1. rhombohedral Si5O25P6 (R-3), sulfur-for-oxygen substitution (S_O), 18f site at (0.02, 0.82, 0.41): HSE06 E(0/1+) - E_VBM 0.83 eV, E_CBM - E(0/1+) 7.01 eV